Relaxed structures from a DFT study of Fe in place of Ga at the 180° domain wall on (21-30) in wurtzite GaN

They can include metastable forms and reference structures, such as a clean host or a free molecule. Learned potentials proposed many of the starting structures, and made any amorphous part.

The defect with the wall at one place (FeGa107N108, net moment 5 μB), relaxed in r2SCAN+rVV10:
216
Lattice="10.3488 0 0 0 8.4054 0 -0.0001 2.9988 28.1843" pbc="T T T"
N 2.78 0.243 0.389
N 7.954 0.243 0.389
Ga 4.755 0.26 0.397
Ga 9.929 0.26 0.397
N 0.191 2.031 0.741
Ga 2.168 2.012 0.743
N 5.366 2.031 0.742
Ga 7.342 2.012 0.743
N 2.774 5.656 1.44
N 7.948 5.656 1.44
Ga 4.754 5.661 1.452
Ga 9.928 5.661 1.451
Ga 2.145 7.442 1.747
Ga 7.32 7.442 1.746
N 0.206 7.451 1.758
N 5.38 7.451 1.759
Ga 4.731 2.649 2.448
Ga 9.905 2.649 2.447
N 2.789 2.65 2.454
N 7.963 2.65 2.454
N 0.202 4.441 2.802
Ga 2.146 4.447 2.794
N 5.377 4.442 2.804
Ga 7.32 4.447 2.793
N 2.783 8.051 3.487
Ga 4.731 8.055 3.494
N 7.958 8.051 3.487
Ga 9.905 8.055 3.493
N 0.197 1.448 3.837
Ga 2.145 1.444 3.839
N 5.371 1.448 3.839
Ga 7.32 1.444 3.839
N 2.783 5.046 4.532
Ga 4.731 5.047 4.537
N 7.958 5.046 4.532
Ga 9.905 5.047 4.534
N 0.197 6.848 4.873
Ga 2.147 6.849 4.872
N 5.371 6.849 4.875
Ga 7.321 6.849 4.872
N 2.783 2.046 5.571
Ga 4.733 2.046 5.572
N 7.958 2.046 5.57
Ga 9.907 2.046 5.569
N 0.197 3.846 5.916
Ga 2.146 3.847 5.918
N 5.37 3.846 5.92
Ga 7.319 3.847 5.917
N 2.783 7.449 6.607
Ga 4.732 7.448 6.609
N 7.958 7.448 6.607
Ga 9.907 7.448 6.607
N 0.196 0.843 6.954
Ga 2.145 0.844 6.956
N 5.37 0.844 6.957
Ga 7.319 0.844 6.956
Ga 9.907 4.447 7.649
N 2.783 4.446 7.654
Ga 4.733 4.446 7.656
N 7.957 4.446 7.652
N 0.196 6.248 7.992
Ga 2.143 6.248 7.991
N 5.37 6.25 7.996
Ga 7.317 6.248 7.99
N 2.783 1.442 8.69
Ga 4.731 1.446 8.689
N 7.957 1.441 8.689
Ga 9.906 1.445 8.685
N 0.195 3.244 9.03
Ga 2.142 3.24 9.033
N 5.368 3.244 9.042
Ga 7.315 3.24 9.033
Ga 4.732 6.848 9.735
Ga 9.905 6.845 9.729
N 2.788 6.853 9.725
N 7.962 6.853 9.723
N 0.201 8.64 10.065
Ga 2.142 8.646 10.08
N 5.373 8.645 10.075
Ga 7.315 8.646 10.079
N 2.789 3.843 10.772
N 7.966 3.843 10.767
Ga 4.73 3.852 10.784
Ga 9.904 3.856 10.767
N 0.185 5.64 11.085
Ga 2.165 5.635 11.077
N 5.359 5.639 11.089
Ga 7.339 5.634 11.076
N 2.773 9.265 11.79
Ga 4.753 9.284 11.787
N 7.951 9.263 11.785
Ga 9.926 9.275 11.775
N 0.184 2.641 12.114
Ga 2.158 2.631 12.135
N 5.369 2.647 12.14
Ga 7.345 2.63 12.134
N 2.233 6.246 12.921
N 7.408 6.244 12.92
Ga 0.257 6.266 12.926
Ga 5.432 6.263 12.929
Ga 2.845 8.015 13.277
N 4.821 8.034 13.273
Ga 8.021 8.014 13.275
N 9.997 8.039 13.27
Fe 0.256 3.251 13.971
N 2.255 3.251 13.972
Ga 5.429 3.257 13.984
N 7.412 3.252 13.975
Ga 2.866 5.045 14.281
N 4.807 5.05 14.293
Ga 8.044 5.039 14.28
N 9.983 5.066 14.294
Ga 0.282 8.645 14.983
N 2.224 8.649 14.989
Ga 5.457 8.65 14.981
N 7.399 8.65 14.986
Ga 2.866 2.039 15.333
N 4.811 2.037 15.338
Ga 8.044 2.042 15.328
N 9.986 2.024 15.352
Ga 0.284 5.648 16.031
N 2.231 5.647 16.023
N 7.405 5.646 16.021
Ga 5.458 5.651 16.029
Ga 2.869 7.445 16.375
N 4.817 7.45 16.372
Ga 8.044 7.444 16.372
N 9.992 7.446 16.377
Ga 0.283 2.642 17.073
N 2.231 2.641 17.069
Ga 5.457 2.643 17.071
N 7.405 2.642 17.066
Ga 2.867 4.444 17.408
N 4.817 4.445 17.409
Ga 8.041 4.444 17.407
N 9.991 4.443 17.411
Ga 0.281 8.048 18.107
N 2.23 8.047 18.106
Ga 5.456 8.047 18.105
N 7.405 8.047 18.104
Ga 2.868 9.848 18.455
N 4.817 9.848 18.454
Ga 8.043 9.848 18.452
N 9.992 9.848 18.46
Ga 0.28 5.045 19.145
N 2.23 5.045 19.143
Ga 5.455 5.045 19.144
N 7.404 5.045 19.143
Ga 2.868 6.846 19.492
N 4.817 6.846 19.491
Ga 8.042 6.846 19.491
N 9.992 6.846 19.493
Ga 0.281 10.448 20.19
N 2.23 10.448 20.188
Ga 5.455 10.448 20.187
N 7.404 10.448 20.186
Ga 2.868 3.845 20.529
N 4.817 3.845 20.53
Ga 8.042 3.844 20.529
N 9.991 3.845 20.531
Ga 0.28 7.446 21.226
N 2.229 7.446 21.225
Ga 5.455 7.447 21.225
N 7.404 7.446 21.224
Ga 2.868 9.247 21.573
N 4.817 9.247 21.573
Ga 8.042 9.247 21.572
N 9.991 9.247 21.575
Ga 0.28 4.444 22.264
N 2.229 4.445 22.263
Ga 5.454 4.444 22.263
N 7.403 4.445 22.262
Ga 2.867 6.245 22.61
N 4.816 6.245 22.61
Ga 8.042 6.245 22.61
N 9.991 6.245 22.611
Ga 0.279 9.847 23.309
N 2.229 9.848 23.307
Ga 5.453 9.848 23.308
N 7.403 9.848 23.306
Ga 2.869 3.244 23.645
N 4.817 3.245 23.649
Ga 8.043 3.244 23.645
N 9.991 3.245 23.65
Ga 0.28 6.847 24.343
N 2.229 6.843 24.343
Ga 5.455 6.847 24.342
N 7.403 6.843 24.343
Ga 2.869 8.642 24.687
N 4.816 8.645 24.694
Ga 8.044 8.642 24.686
N 9.991 8.645 24.694
Ga 0.28 3.844 25.387
N 2.223 3.849 25.378
Ga 5.454 3.844 25.387
N 7.398 3.849 25.378
Ga 2.869 5.642 25.733
N 4.811 5.641 25.727
Ga 8.043 5.642 25.733
N 9.986 5.641 25.727
N 2.219 9.245 26.422
N 7.394 9.245 26.422
Ga 0.28 9.254 26.434
Ga 5.454 9.254 26.434
Ga 2.846 11.036 26.73
N 4.826 11.041 26.741
Ga 8.02 11.036 26.729
N 10 11.041 26.741
Ga 0.258 6.279 27.438
N 2.234 6.26 27.44
Ga 5.432 6.279 27.438
N 7.409 6.26 27.44
Ga 2.845 8.031 27.784
N 4.821 8.049 27.792
Ga 8.019 8.031 27.784
N 9.995 8.048 27.791

The defect with the wall at one place (FeGa107N108, net moment 5 μB), relaxed in r2SCAN+rVV10:
216
Lattice="10.3488 0 0 0 8.4054 0 -0.0001 2.9988 28.1843" pbc="T T T"
N 2.78 0.243 0.39
N 7.954 0.243 0.389
Ga 4.755 0.26 0.397
Ga 9.929 0.26 0.397
N 0.191 2.031 0.741
Ga 2.168 2.012 0.743
N 5.366 2.031 0.742
Ga 7.342 2.012 0.743
N 2.774 5.656 1.44
N 7.948 5.656 1.439
Ga 4.754 5.661 1.451
Ga 9.928 5.661 1.45
Ga 2.146 7.442 1.747
Ga 7.32 7.442 1.747
N 0.206 7.451 1.759
N 5.38 7.451 1.76
Ga 4.731 2.649 2.449
Ga 9.905 2.649 2.448
N 2.789 2.65 2.455
N 7.963 2.65 2.454
N 0.202 4.442 2.801
Ga 2.146 4.447 2.793
N 5.377 4.442 2.803
Ga 7.32 4.447 2.793
N 2.783 8.051 3.488
Ga 4.731 8.055 3.495
N 7.958 8.051 3.487
Ga 9.905 8.055 3.494
N 0.197 1.448 3.837
Ga 2.145 1.444 3.839
N 5.371 1.448 3.839
Ga 7.32 1.443 3.839
N 2.784 5.046 4.531
Ga 4.731 5.047 4.535
N 7.958 5.046 4.53
Ga 9.905 5.048 4.533
N 0.197 6.849 4.874
Ga 2.147 6.849 4.873
N 5.371 6.849 4.876
Ga 7.321 6.849 4.873
N 2.783 2.046 5.572
Ga 4.732 2.045 5.572
N 7.958 2.046 5.571
Ga 9.907 2.045 5.57
N 0.197 3.846 5.913
Ga 2.145 3.847 5.916
N 5.37 3.846 5.918
Ga 7.319 3.847 5.915
N 2.783 7.449 6.609
Ga 4.732 7.449 6.61
N 7.957 7.449 6.608
Ga 9.907 7.449 6.608
N 0.196 0.844 6.956
Ga 2.145 0.844 6.957
N 5.37 0.845 6.959
Ga 7.319 0.844 6.957
N 2.783 4.447 7.65
N 7.956 4.447 7.648
Ga 9.905 4.447 7.644
Ga 4.732 4.446 7.651
N 0.196 6.246 7.992
Ga 2.145 6.248 7.995
N 5.369 6.248 7.996
Ga 7.318 6.248 7.994
N 2.782 1.445 8.693
Ga 4.733 1.444 8.694
N 7.957 1.444 8.692
Ga 9.908 1.444 8.691
N 0.195 3.248 9.025
Ga 2.142 3.246 9.032
N 5.368 3.247 9.038
Ga 7.316 3.245 9.031
N 2.782 6.845 9.73
Ga 4.731 6.849 9.729
N 7.956 6.845 9.728
Ga 9.905 6.847 9.723
N 0.195 8.643 10.072
Ga 2.142 8.644 10.073
N 5.368 8.648 10.081
Ga 7.315 8.644 10.072
Ga 4.73 3.845 10.777
N 2.785 3.851 10.768
N 7.962 3.85 10.763
Ga 9.904 3.85 10.76
N 0.199 5.645 11.111
Ga 2.141 5.645 11.12
N 5.374 5.642 11.114
Ga 7.316 5.643 11.118
N 2.789 9.249 11.81
N 7.966 9.245 11.807
Ga 4.731 9.258 11.822
Ga 9.905 9.25 11.811
N 0.179 2.632 12.101
Ga 2.157 2.633 12.12
N 5.363 2.638 12.129
Ga 7.344 2.632 12.119
N 2.777 6.262 12.827
Ga 4.754 6.281 12.826
N 7.951 6.26 12.825
Ga 9.927 6.288 12.821
Ga 2.167 8.034 13.172
Ga 7.341 8.032 13.171
N 0.192 8.056 13.177
N 5.365 8.051 13.179
N 2.251 3.241 13.961
N 7.408 3.242 13.964
Fe 0.254 3.254 13.956
Ga 5.429 3.26 13.97
Ga 2.843 5.017 14.317
N 4.822 5.033 14.314
Ga 8.025 5.011 14.314
N 10.007 5.049 14.312
Ga 0.259 8.655 15.027
N 2.24 8.652 15.014
Ga 5.435 8.66 15.025
N 7.415 8.653 15.012
Ga 2.867 2.031 15.326
N 4.808 2.045 15.334
Ga 8.045 2.034 15.322
N 9.982 2.032 15.35
Ga 0.285 5.647 16.026
N 2.227 5.649 16.03
Ga 5.459 5.648 16.021
N 7.402 5.648 16.026
Ga 2.869 7.446 16.37
N 4.813 7.441 16.377
Ga 8.045 7.446 16.367
N 9.987 7.438 16.383
Ga 0.284 2.647 17.073
N 2.232 2.644 17.065
Ga 5.458 2.648 17.07
N 7.405 2.644 17.063
Ga 2.87 4.442 17.414
N 4.819 4.447 17.412
Ga 8.044 4.442 17.413
N 9.992 4.446 17.413
Ga 0.283 8.048 18.113
N 2.231 8.045 18.107
Ga 5.458 8.046 18.11
N 7.406 8.045 18.105
Ga 8.042 9.848 18.448
Ga 2.867 9.847 18.451
N 4.818 9.848 18.451
N 9.992 9.848 18.457
Ga 0.281 5.045 19.146
N 2.23 5.045 19.145
Ga 5.456 5.045 19.145
N 7.405 5.046 19.144
Ga 2.868 6.846 19.493
N 4.817 6.846 19.493
Ga 8.043 6.847 19.491
N 9.992 6.846 19.495
Ga 0.281 10.448 20.189
N 2.231 10.448 20.186
Ga 5.455 10.448 20.185
N 7.404 10.448 20.184
Ga 2.868 3.844 20.53
N 4.817 3.844 20.53
Ga 8.043 3.844 20.529
N 9.992 3.844 20.532
Ga 0.281 7.447 21.227
N 2.23 7.446 21.226
Ga 5.455 7.447 21.226
N 7.404 7.446 21.225
Ga 2.868 9.247 21.572
N 4.817 9.248 21.572
Ga 8.042 9.248 21.571
N 9.991 9.248 21.574
Ga 0.28 4.444 22.265
N 2.229 4.444 22.263
Ga 5.455 4.444 22.264
N 7.404 4.444 22.262
Ga 2.868 6.245 22.611
N 4.817 6.245 22.611
Ga 8.042 6.245 22.61
N 9.991 6.245 22.612
Ga 0.279 9.848 23.309
N 2.229 9.848 23.306
Ga 5.453 9.848 23.308
N 7.403 9.848 23.306
Ga 2.869 3.244 23.646
N 4.817 3.245 23.65
Ga 8.043 3.244 23.645
N 9.991 3.245 23.65
Ga 0.28 6.847 24.343
N 2.229 6.843 24.344
Ga 5.455 6.847 24.343
N 7.403 6.843 24.343
Ga 2.87 8.642 24.686
N 4.817 8.645 24.693
Ga 8.044 8.642 24.686
N 9.991 8.645 24.694
Ga 0.28 3.844 25.388
N 2.224 3.849 25.378
Ga 5.454 3.844 25.388
N 7.398 3.849 25.378
Ga 2.869 5.642 25.733
N 4.811 5.641 25.727
Ga 8.044 5.642 25.733
N 9.986 5.641 25.728
N 2.22 9.245 26.422
N 7.394 9.245 26.421
Ga 0.28 9.254 26.434
Ga 5.455 9.254 26.434
Ga 2.846 11.036 26.73
N 4.826 11.041 26.741
Ga 8.021 11.036 26.73
N 10 11.041 26.741
Ga 0.258 6.279 27.438
N 2.235 6.26 27.44
Ga 5.433 6.279 27.438
N 7.409 6.26 27.44
Ga 2.845 8.031 27.784
N 4.821 8.048 27.792
Ga 8.019 8.031 27.783
N 9.995 8.048 27.791

The defect with the wall at one place (FeGa107N108, net moment 5 μB), relaxed in r2SCAN+rVV10:
216
Lattice="10.3488 0 0 0 8.4054 0 -0.0001 2.9988 28.1843" pbc="T T T"
N 2.783 0.242 0.392
N 7.957 0.243 0.392
Ga 4.758 0.26 0.4
Ga 9.933 0.26 0.4
N 0.195 2.031 0.743
Ga 2.171 2.012 0.745
N 5.369 2.031 0.743
Ga 7.345 2.012 0.745
N 2.777 5.656 1.442
N 7.951 5.656 1.442
Ga 4.757 5.661 1.454
Ga 9.931 5.661 1.453
Ga 2.149 7.442 1.75
Ga 7.323 7.442 1.749
N 0.209 7.451 1.762
N 5.384 7.451 1.762
Ga 4.734 2.649 2.45
Ga 9.909 2.649 2.45
N 2.792 2.65 2.456
N 7.966 2.65 2.456
N 0.206 4.442 2.804
Ga 2.149 4.447 2.796
N 5.38 4.441 2.805
Ga 7.323 4.447 2.795
N 2.787 8.051 3.49
Ga 4.734 8.054 3.497
N 7.961 8.051 3.49
Ga 9.908 8.054 3.497
N 0.2 1.448 3.839
Ga 2.149 1.444 3.841
N 5.374 1.448 3.84
Ga 7.323 1.444 3.84
N 2.787 5.046 4.533
Ga 4.734 5.047 4.538
N 7.961 5.046 4.533
Ga 9.909 5.047 4.537
N 0.2 6.848 4.877
Ga 2.15 6.848 4.876
N 5.374 6.848 4.878
Ga 7.325 6.848 4.875
N 2.787 2.046 5.572
Ga 4.736 2.046 5.573
N 7.961 2.046 5.572
Ga 9.91 2.045 5.572
N 0.2 3.846 5.918
Ga 2.149 3.847 5.919
N 5.374 3.846 5.92
Ga 7.323 3.847 5.918
N 2.786 7.448 6.612
Ga 4.736 7.448 6.613
N 7.961 7.448 6.611
Ga 9.91 7.448 6.612
N 0.199 0.844 6.957
Ga 2.148 0.844 6.957
N 5.374 0.844 6.958
Ga 7.323 0.844 6.957
Ga 9.909 4.447 7.65
N 2.786 4.446 7.652
Ga 4.735 4.447 7.653
N 7.96 4.447 7.651
N 0.199 6.247 7.997
Ga 2.148 6.247 7.998
N 5.373 6.248 8
Ga 7.322 6.247 7.997
N 2.786 1.444 8.691
Ga 4.735 1.444 8.692
N 7.961 1.444 8.689
Ga 9.911 1.444 8.691
N 0.198 3.246 9.033
Ga 2.147 3.245 9.038
N 5.373 3.245 9.038
Ga 7.322 3.245 9.036
N 2.786 6.847 9.733
Ga 4.736 6.847 9.735
N 7.96 6.846 9.732
Ga 9.911 6.845 9.733
N 0.198 8.646 10.073
Ga 2.146 8.649 10.073
N 5.373 8.65 10.078
Ga 7.32 8.648 10.071
N 2.786 3.843 10.771
Ga 4.735 3.847 10.77
N 7.96 3.844 10.769
Ga 9.909 3.848 10.767
N 0.198 5.646 11.121
Ga 2.145 5.641 11.114
N 5.372 5.646 11.122
Ga 7.319 5.642 11.113
Ga 4.736 9.249 11.816
Ga 9.909 9.248 11.811
N 2.792 9.252 11.807
N 7.966 9.253 11.803
N 0.204 2.635 12.135
Ga 2.144 2.641 12.159
N 5.378 2.641 12.154
Ga 7.322 2.64 12.155
N 7.969 6.247 12.848
N 2.793 6.243 12.851
Ga 4.734 6.255 12.863
Ga 9.908 6.256 12.86
N 0.188 8.044 13.17
Ga 2.167 8.035 13.159
N 5.364 8.041 13.171
Ga 7.344 8.037 13.157
N 2.781 3.26 13.867
Ga 4.761 3.278 13.868
N 7.939 3.258 13.87
Fe 9.937 3.268 13.878
Ga 2.167 5.03 14.215
Ga 7.348 5.037 14.214
N 0.186 5.065 14.23
N 5.37 5.05 14.221
N 2.236 8.643 15.004
N 7.416 8.649 15.002
Ga 0.262 8.651 15.016
Ga 5.437 8.666 15.011
Ga 2.844 2.011 15.356
N 4.822 2.029 15.356
Ga 8.033 2.013 15.355
N 10.007 2.014 15.378
Ga 0.266 5.661 16.075
N 2.245 5.651 16.056
Ga 5.437 5.659 16.066
N 7.418 5.655 16.054
Ga 2.873 7.439 16.362
Ga 8.046 7.442 16.363
N 9.984 7.447 16.384
N 4.812 7.45 16.374
Ga 0.288 2.644 17.078
N 2.229 2.646 17.072
Ga 5.462 2.647 17.061
N 7.406 2.649 17.066
Ga 2.873 4.443 17.41
N 4.816 4.439 17.418
Ga 8.047 4.446 17.408
N 9.991 4.438 17.423
N 2.235 8.048 18.104
N 7.408 8.05 18.103
Ga 0.287 8.053 18.116
Ga 5.461 8.053 18.11
Ga 2.873 9.846 18.456
Ga 8.047 9.848 18.455
N 9.994 9.85 18.466
N 4.822 9.852 18.453
N 2.234 5.043 19.148
N 7.408 5.044 19.146
Ga 0.286 5.045 19.155
Ga 5.461 5.045 19.151
Ga 2.87 6.846 19.49
N 4.821 6.847 19.491
Ga 8.044 6.847 19.489
N 9.995 6.846 19.494
Ga 0.285 10.449 20.195
N 2.234 10.449 20.188
Ga 5.458 10.449 20.188
N 7.407 10.45 20.187
Ga 2.872 3.845 20.533
N 4.82 3.845 20.534
Ga 8.046 3.845 20.532
N 9.995 3.845 20.537
Ga 0.283 7.447 21.228
N 2.233 7.446 21.225
Ga 5.458 7.447 21.226
N 7.407 7.447 21.225
Ga 2.871 9.247 21.574
N 4.82 9.248 21.574
Ga 8.045 9.248 21.573
N 9.994 9.247 21.578
Ga 0.284 4.444 22.269
N 2.233 4.445 22.266
Ga 5.458 4.444 22.267
N 7.407 4.445 22.265
Ga 2.871 6.246 22.612
N 4.82 6.246 22.612
Ga 8.045 6.246 22.612
N 9.994 6.245 22.614
Ga 0.282 9.848 23.312
N 2.232 9.848 23.308
Ga 5.456 9.848 23.31
N 7.407 9.848 23.308
Ga 2.872 3.244 23.648
Ga 8.047 3.244 23.648
N 4.82 3.245 23.652
N 9.994 3.245 23.654
Ga 0.283 6.848 24.345
N 2.232 6.843 24.345
Ga 5.458 6.848 24.344
N 7.406 6.843 24.345
Ga 2.873 8.642 24.689
N 4.82 8.646 24.695
Ga 8.047 8.642 24.689
N 9.994 8.645 24.697
Ga 0.283 3.844 25.391
N 2.227 3.849 25.381
Ga 5.457 3.844 25.39
N 7.401 3.849 25.381
Ga 2.872 5.642 25.735
N 4.814 5.641 25.729
Ga 8.047 5.642 25.735
N 9.989 5.641 25.729
N 2.223 9.245 26.424
N 7.397 9.245 26.424
Ga 0.283 9.254 26.437
Ga 5.458 9.255 26.436
Ga 2.849 11.035 26.732
N 4.829 11.041 26.743
Ga 8.024 11.036 26.732
N 10.004 11.041 26.744
Ga 0.261 6.279 27.44
N 2.238 6.26 27.442
Ga 5.436 6.279 27.44
N 7.412 6.26 27.442
Ga 2.848 8.031 27.786
N 4.824 8.049 27.794
Ga 8.023 8.031 27.786
N 9.998 8.048 27.794

The defect with the wall at one place (FeGa107N108, net moment 5 μB), relaxed in r2SCAN+rVV10:
216
Lattice="10.3488 0 0 0 8.4054 0 -0.0001 2.9988 28.1843" pbc="T T T"
N 2.783 0.243 0.392
N 7.957 0.243 0.392
Ga 4.758 0.26 0.399
Ga 9.932 0.26 0.399
N 0.195 2.031 0.743
Ga 2.171 2.012 0.745
N 5.369 2.031 0.744
Ga 7.345 2.012 0.745
N 2.777 5.656 1.442
N 7.952 5.656 1.442
Ga 4.757 5.661 1.454
Ga 9.932 5.661 1.454
Ga 2.149 7.442 1.749
Ga 7.323 7.442 1.749
N 0.21 7.451 1.761
N 5.384 7.451 1.761
Ga 4.734 2.649 2.45
N 7.967 2.65 2.456
Ga 9.909 2.649 2.45
N 2.792 2.65 2.456
N 0.206 4.441 2.804
Ga 2.149 4.447 2.796
N 5.38 4.441 2.805
Ga 7.324 4.447 2.796
N 2.787 8.051 3.49
Ga 4.734 8.054 3.497
N 7.962 8.051 3.49
Ga 9.909 8.054 3.496
N 0.201 1.448 3.84
Ga 2.149 1.443 3.841
N 5.375 1.448 3.84
Ga 7.324 1.444 3.841
N 2.787 5.046 4.534
Ga 4.735 5.047 4.538
N 7.962 5.046 4.534
Ga 9.909 5.047 4.537
N 0.201 6.848 4.876
Ga 2.151 6.849 4.875
N 5.375 6.848 4.877
Ga 7.325 6.849 4.875
N 2.788 2.046 5.573
Ga 4.737 2.045 5.573
N 7.962 2.046 5.572
Ga 9.911 2.045 5.572
N 0.201 3.846 5.919
Ga 2.15 3.847 5.92
N 5.375 3.846 5.921
Ga 7.324 3.847 5.919
N 2.787 7.449 6.61
Ga 4.737 7.449 6.612
N 7.962 7.449 6.61
Ga 9.911 7.449 6.611
N 0.2 0.844 6.958
Ga 2.15 0.844 6.959
N 5.375 0.844 6.959
Ga 7.324 0.844 6.958
N 2.787 4.446 7.653
Ga 4.736 4.446 7.654
N 7.961 4.446 7.652
Ga 9.91 4.447 7.651
N 0.2 6.247 7.995
Ga 2.149 6.248 7.996
N 5.374 6.248 7.997
Ga 7.323 6.247 7.996
N 2.787 1.445 8.692
Ga 4.736 1.445 8.693
N 7.962 1.444 8.691
Ga 9.911 1.445 8.692
N 0.199 3.247 9.035
Ga 2.148 3.246 9.039
N 5.374 3.245 9.04
Ga 7.324 3.245 9.038
N 2.787 6.848 9.73
Ga 4.736 6.847 9.731
N 7.961 6.847 9.729
Ga 9.911 6.846 9.729
N 0.199 8.645 10.074
Ga 2.148 8.648 10.078
N 5.374 8.648 10.078
Ga 7.323 8.648 10.077
N 2.788 3.847 10.773
Ga 4.738 3.846 10.775
N 7.961 3.845 10.773
Ga 9.912 3.847 10.771
N 0.2 5.649 11.117
Ga 2.147 5.647 11.113
N 5.374 5.649 11.118
Ga 7.322 5.647 11.113
N 2.788 9.244 11.811
Ga 4.736 9.249 11.81
N 7.961 9.245 11.81
Ga 9.909 9.249 11.806
N 0.207 2.638 12.141
Ga 2.15 2.639 12.152
N 5.371 2.643 12.16
Ga 7.32 2.639 12.151
N 2.792 6.252 12.846
N 7.967 6.253 12.846
Ga 4.736 6.248 12.856
Ga 9.91 6.251 12.853
N 0.204 8.048 13.194
Ga 2.146 8.045 13.202
N 5.379 8.044 13.196
Ga 7.321 8.046 13.202
N 2.796 3.242 13.891
N 7.956 3.241 13.89
Ga 4.739 3.252 13.903
Fe 9.914 3.25 13.903
Ga 2.172 5.034 14.201
N 5.361 5.04 14.211
Ga 7.344 5.035 14.199
N 0.19 5.056 14.216
N 2.781 8.662 14.909
Ga 4.758 8.681 14.908
N 7.955 8.661 14.911
Ga 9.931 8.677 14.908
N 0.195 2.035 15.28
Ga 2.172 2.029 15.257
N 5.367 2.045 15.264
Ga 7.345 2.027 15.256
N 2.239 5.643 16.046
N 7.41 5.643 16.044
Ga 0.264 5.664 16.058
Ga 5.435 5.661 16.052
Ga 2.848 7.415 16.398
N 4.824 7.433 16.397
Ga 8.021 7.412 16.399
N 9.996 7.432 16.402
Ga 0.266 2.654 17.117
N 2.245 2.653 17.098
Ga 5.436 2.656 17.107
N 7.417 2.651 17.096
Ga 2.873 4.439 17.405
N 4.811 4.448 17.415
Ga 8.047 4.437 17.401
N 9.986 4.446 17.417
Ga 0.284 8.052 18.106
N 2.227 8.052 18.11
Ga 5.459 8.05 18.104
N 7.401 8.051 18.11
Ga 2.871 9.848 18.451
N 4.814 9.843 18.46
Ga 8.044 9.848 18.451
N 9.987 9.842 18.466
N 2.232 5.048 19.145
N 7.407 5.047 19.142
Ga 0.285 5.051 19.152
Ga 5.46 5.051 19.151
Ga 2.87 6.846 19.495
N 4.819 6.849 19.494
Ga 8.045 6.845 19.495
N 9.993 6.849 19.496
Ga 0.284 10.448 20.197
N 2.232 10.447 20.189
Ga 5.458 10.448 20.193
N 7.406 10.447 20.189
Ga 2.869 3.845 20.529
N 4.819 3.845 20.53
Ga 8.043 3.845 20.528
N 9.993 3.845 20.532
Ga 0.282 7.447 21.229
N 2.231 7.448 21.227
Ga 5.457 7.447 21.227
N 7.406 7.447 21.227
Ga 2.869 9.248 21.575
N 4.819 9.248 21.576
Ga 8.043 9.248 21.575
N 9.993 9.247 21.579
Ga 0.282 4.444 22.267
N 2.231 4.445 22.264
Ga 5.456 4.444 22.265
N 7.406 4.445 22.263
Ga 2.869 6.245 22.612
N 4.819 6.245 22.613
Ga 8.044 6.245 22.612
N 9.993 6.245 22.614
Ga 0.281 9.848 23.313
N 2.231 9.848 23.31
Ga 5.455 9.848 23.312
N 7.405 9.848 23.31
Ga 2.871 3.244 23.647
Ga 8.045 3.244 23.647
N 4.819 3.246 23.651
N 9.993 3.245 23.652
Ga 0.283 6.847 24.345
N 2.231 6.843 24.345
Ga 5.457 6.847 24.345
N 7.405 6.843 24.345
Ga 2.872 8.642 24.689
N 4.819 8.645 24.696
Ga 8.046 8.642 24.689
N 9.993 8.645 24.697
Ga 0.282 3.844 25.39
N 2.226 3.849 25.38
Ga 5.457 3.844 25.39
N 7.4 3.849 25.38
Ga 2.872 5.642 25.735
N 4.814 5.641 25.729
Ga 8.046 5.642 25.735
N 9.988 5.641 25.73
N 2.222 9.245 26.424
N 7.396 9.245 26.424
Ga 0.283 9.254 26.437
Ga 5.457 9.254 26.437
Ga 2.849 11.036 26.732
N 4.829 11.041 26.743
Ga 8.023 11.036 26.732
N 10.003 11.041 26.743
Ga 0.261 6.279 27.44
N 2.237 6.26 27.442
Ga 5.435 6.279 27.44
N 7.412 6.26 27.442
Ga 2.848 8.031 27.787
N 4.824 8.048 27.794
Ga 8.022 8.031 27.786
N 9.998 8.048 27.794
